Calculated properties

Cu_In + H near the interface of amorphous HfO2 on amorphous In2O3 (in the amorphous In2O3, 3.2 Å away from interface 1) was studied in TASK (remark: one site in one model; a metastable level in HSE06; the glass itself may hold the carrier; includes a wider rearrangement of the stack; involves a charge at which the stack's own anions bond to each other; its depth differs with its charge; not checked against measurements), where its defect level (+3/+2) above EV of a-In2O3 equals 1.31 eV.